Simulation summary

According to r2SCAN+rVV10, NTe2O7 (Pnma) has a density of states at the Fermi energy of 0.21 per eV per atom.
According to r²SCAN, MgTi<sub>2</sub>Ir<sub>5</sub>B<sub>2</sub> (magnesium titanium iridium boride) (P4/mbm, No. 127) has a Fermi-level density of states g(E<sub>F</sub>) in the presence of SOC of 0.19 per eV per atom and an E<sub>coh</sub> with spin-orbit coupling of 6.24 eV per atom.
At the r²SCAN level, AgMnCr4Se8 (F-43m) shows an incompressibility of 73 GPa.
According to r²SCAN, ScRuGe (scandium ruthenium germanide) (P-62m, No. 189) has an incompressibility of 160 GPa.
According to r²SCAN, Sc<sub>3</sub>Ir<sub>4</sub>Zn intermetallic (P4/mmm, No. 123) has a ρλ product along the least favorable axis of 17.1 ×10⁻¹⁶ Ω m².
At the r²SCAN level, Sc<sub>5</sub>Zn<sub>2</sub>Sn intermetallic (I4/mcm, No. 140) shows an imaginary part of the interband dielectric function at 3 eV of 10 and an imaginary part of the interband dielectric function at 5 eV of 7.0.
At the HSE level, Rb<sub>2</sub>MgSnF<sub>6</sub> (rubidium magnesium tin fluoride) (Fm-3m, No. 225) shows a calculated E<sub>g</sub>^dir of 5.60 eV, a calculated band-gap energy (incl. SOC) of 5.39 eV and a calculated minimum vertical band gap in the presence of SOC of 5.54 eV.
According to r2SCAN+rVV10, Ca<sub>2</sub>CdCl<sub>6</sub> (calcium cadmium chloride) (C2/m, No. 12) has an electron effective mass m<sub>e</sub>* along the b direction of 0.44 mₑ, an electron effective mass at 2° from [101] of 0.60 mₑ and an electron effective mass at 24° from [10−1] of 0.66 mₑ.
According to r²SCAN, Pt<sub>2</sub>AuB<sub>2</sub> (platinum gold boride) (I4/mmm, No. 139) has an incompressibility of 188 GPa.
According to HSE, MoP<sub>3</sub>O<sub>9</sub> (Cc, No. 9) has a calculated E<sub>g</sub>^dir of 4.64 eV.
At the r2SCAN+U level, BaNpHfO<sub>6</sub> (barium neptunium hafnium oxide) (P-31c, No. 163) shows a calculated E<sub>g</sub>^dir of 2.69 eV and a calculated band-gap energy (incl. SOC) of 2.38 eV.
According to r2SCAN+rVV10, Bi<sub>4</sub>V<sub>2</sub>O<sub>11</sub> (bismuth vanadium oxide) (P1, No. 1) has an electron DOS mass m<sub>de</sub> of 8.7 mₑ, a conduction band effective density of states N<sub>c</sub> at 300 K of 6.5e+20 cm^-3, a splitting between the lowest and second-lowest conduction bands of 0.03 eV, a hole effective mass of 5.1 mₑ, a density-of-states mass m<sub>d</sub>* for holes of 4.9 mₑ and an effective density of states at the valence band edge at 300 K of 2.7e+20 cm^-3.
At the r²SCAN level, RbAm(NH<sub>2</sub>)<sub>3</sub> (C2/c, No. 15) shows an unscreened plasma frequency of 0.94 eV, an rms Fermi velocity ⟨v_F²⟩^(1/2) of 2.16 ×10⁵ m/s, a figure of merit ρ<sub>0λ</sub> of 135 ×10⁻¹⁶ Ω m², a minimum plasma frequency of 0.74 eV, a max. plasma freq. of 1.15 eV and a ρ × λ (best axis) of 79.1 ×10⁻¹⁶ Ω m².
At the r²SCAN level, PdCu4Si (C2/m) shows a C11 of 253 GPa, a C12 of 113 GPa, a C13 of 136 GPa, a C22 of 227 GPa, a C23 of 151 GPa and a C33 of 243 GPa.
At the r²SCAN level, MgGaAlS<sub>4</sub> (magnesium gallium aluminum sulfide) (I-4, No. 82) shows an average net Bader charge per Mg atom of 1.68 e, an average net Bader charge per Ga atom of 1.34 e, an average net Bader charge per Al atom of 2.34 e and an average net Bader charge per S atom of -1.34 e.
According to r2SCAN + SOC, C<sub>12</sub>H<sub>18</sub>N<sub>4</sub>NiO<sub>3</sub> (P-1, No. 2) has a valence-band spin-splitting energy of 0.00 meV, a spin-splitting parameter α of the valence band of 0.00 eV Å, a magnitude of the conduction-band spin splitting of 0.00 meV and a CB spin-splitting coefficient α of 0.00 eV Å.